Simulation summary

Within r²SCAN, an O atom (bonded to 3 In at 2.15 to 2.19 Å) in amorphous In-Zn-O with In:Zn = 2:1 (undefected host, quenched structure no. 7) (remark: such values missed their lab check; a learned potential made the glass) is found to have a ¹⁷O C_Q of 2.98 MHz and an asymmetry η$_{Q}$ of the quadrupole coupling tensor of 0.57.

Within GGA-PBEsol, a single Fe adatom on bare Si(100), with buckled dimers (p(2×2)) (unreacted with the surface) (remark: the same calculation in r2SCAN+rVV10 missed its lab check; an atom lies within the surface; the intact adatom is only metastable) is found to have an energy gain on adsorption of an isolated atom, E(slab) + E(free atom) − E(adatom/slab) of 4.96 eV.

Within TASK on r2SCAN geometries, AlSb (F-43m) with Ge replacing 1.56% of the Al atoms (2.7×10²⁰ cm⁻³) (neutral dopant repeated periodically, cell clamped at the dopant-free r2SCAN+rVV10 lattice, SO coupling ignored) (remark: not checked against measurements) is found to have a theoretical doping-induced change in the separation of the host-like conduction and valence band edges of 0.008 eV.

Within RPBE//r2SCAN+rVV10, the removal of one surface atom as GaH(g) on GaAs(110) + 5.9 H/nm² (adsorbed on the bare surface) (1.35 nm² supercell) (remark: not checked against measurements; an upper bound) is found to have a removal energy at the easiest site found, with any ligands taken from the surface of 2.57 eV.

an O vacancy in amorphous In-Ga-Zn oxide (In:Ga:Zn = 2:3:1) (32 sampled sites that can trap electrons, Fermi level at the conduction band minimum) was studied in r²SCAN (remark: a learned potential made the glass; not checked against measurements), where its proportion of sites with equilibrium charge state 0 equals 19 %.

Within HSE, the (B$_\text{Al}$ + B$_\text{Al}$) complex in wurtzite AlN (charge +1, spin 1/2, about C1 symmetry, nucleus: N with 1 B at 1.60 Å and 2 Al at 1.94 to 1.96 Å, with the most spin) is found to have an isotropic ¹⁴N hfcc of 28.0 MHz, a nitrogen-14 anisotropic hyperfine parameter (A∥ − a)/2 of 37.7 MHz, a C$_{Q}$(¹⁴N) of 4.93 MHz, an asymmetry of the EFG tensor of 0.44, a net unpaired spin inside the atomic Voronoi polyhedron of 0.808 electrons and a s contribution to the site's PAW-sphere spin magnetisation of 0.020 electrons.

the reaction HCOOH* → CHOH* + O* on Mo(110) precovered with 2.7 CH2CHCH2 per nm² (1.12 nm² cell) was studied in optB88-vdW//rev-vdW-DF2 (remark: the same calculation in rev-vdW-DF2 missed its lab check on clean surfaces' barriers; any barrier to entering the layer is left out), where its transition-state energy referenced to the vapour-phase reactant equals -1.17 eV.

Within r2SCAN on HSE06 geometries, the (C$_\text{O}$ + Cu$_\text{i}$) complex in monoclinic HfO$_{2}$ (charge 0, spin 1/2, on the O site with 4 Hf at a mean 2.20 Å, about C1 symmetry, nucleus: C with 1 Cu at 1.87 Å and 4 Hf at 2.20 to 2.33 Å, part of the defect and with the most spin) is found to have a net unpaired spin inside the atomic Voronoi polyhedron of 0.603 electrons.

Within B3LYP-D4/C-PCM, the second transition state in the aqueous cleavage of the Si-C bond of Si(OH)3-CH2F (a cluster model of a low-k film, as made or after a plasma) by water (3 further explicit waters, in pure water, associative path; at this point: Si-C breaks and 2 H transfers) is found to have an interatomic distance r(Si-C) for the bond to the departing group of 2.768 Å and an imaginary frequency magnitude of 349 cm⁻¹.

the reaction Al(dmap)(CH3)2* → Al(CH3)2* + dmap* on Cu(111) (dmap: 1-dimethylamino-2-propoxide) was studied in harmonic transition-state theory on r2SCAN+rVV10//rev-vdW-DF2 (remark: the same calculation in rev-vdW-DF2 missed its lab check on barriers; DFT didn't follow the whole path), where its log10 of the forward rate constant in s⁻¹ at 200 °C equals 3.6, its log10 of the forward rate constant in s⁻¹ at 300 °C equals 5.2, its log10 of the forward rate constant in s⁻¹ at 400 °C equals 6.4, its log10 of the site-normalized backward rate constant in s⁻¹ at unit coverages, 300 °C equals 8.8 and its log10 γ at 300 °C, γ = reaction probability per gas-surface collision equals -2.1.

The (Sn$_\text{Ge}$ + H$_\text{i}$) complex in diamond-cubic Ge (#227) (at the measured lattice, charge 0, spin 1/2, about C3v symmetry, nucleus: Ge with 4 Ge at 2.45 Å, 6.26 Å from the atom with the most spin, mean of 3 alike) was studied in r2SCAN on HSE06 geometries (remark: this charge is never the stable one; sensitive to the k-mesh; the isotropic part lacks core polarization), where its ⁷³Ge isotropic HF parameter a equals -5.78 MHz and its ⁷³Ge axial hyperfine parameter b (defined by A∥ = a + 2b) equals -0.70 MHz.

F diffusion along the coincidence interface of Rh(111) with two sheets of graphene (matched at 13:16 surface cells, rotated by 13.9°, graphene strained by -1.6% and -1.6%) was studied in r2SCAN+rVV10 (remark: the same calculation in r2SCAN missed its lab check; an idealized interface), where its interstitial F E$_{m}$ ∥ [$\bar{1}$01] equals 0.42 eV and its interstitial F E$_{m}$ ∥ [1$\bar{2}$1] equals 0.42 eV.

Within PBE0-D3(BJ)//ωB97X-D3(BJ), the gas-phase oxidative addition Ru(PF3)4 + H2 → RuH2(PF3)4 (remark: the same calculation in ωB97M-V missed its lab check on transition metals' reaction enthalpies) is found to have a Δ$_{r}$H(298 K) of -164.7 kJ mol⁻¹.

An O atom (bonded to 2 Si at 1.64 Å with an angle of 123°; 2.6 Å from the defect's centre; 1.7 Å into the amorphous SiO2 from the interface at the C face (000-1) of 4H-SiC) at an O vacancy (charge 0; 4.3 Å into the amorphous SiO2 from the interface at the C face (000-1) of 4H-SiC) in a stack of SiO$_{2}$/4H-SiC (polar faces) was studied in HSE06 ΔSCF (remark: atoms' shifts narrowly missed their lab check; one small model of the interface), where its defect-induced shift in the O 1s binding energy of the same atom equals 0.15 eV.

An Al atom (bonded to 1 F at 1.78 Å and 4 O at 1.79 to 2.04 Å; bonded to the added F; 2.8 Å into the amorphous Al2O3 from the interface) at a regular As-As bond with added F (charge -1; 0.2 Å into the In0.5Ga0.5As from the interface) in a stack of As-terminated In$_{0.5}$Ga$_{0.5}$As(001) capped with Al$_{2}$O$_{3}$ was studied in r2SCAN ΔSCF on HSE06 geometries (remark: atoms' shifts narrowly missed their lab check; one small model of the interface; the alloy is an ordered stand-in; the passivant doesn't stay bonded at the defect; the frozen core made Al's shifts 12% off in test molecules), where its Al 2p binding energy shift relative to the average inside the defect-free amorphous Al$_{2}$O$_{3}$ equals -0.07 eV.

Within ωB97M-V/SMD//B3LYP-D4, the aqueous cleavage of the Si-H bond of Si(OH)3-H by HF2⁻ with NH4⁺ (3 further explicit waters, etchant at 1 mol/L, its parts already together, associative path) (remark: this method missed its lab check) is found to have an overall free-energy barrier ΔG‡ (25 °C, largest climb from the reactants or any earlier minimum) of 60.9 kJ mol⁻¹ and a common logarithm of the transition-state theory (TST) rate per bond per second with 1 molar pre-associated etchant at 25 °C of 2.1.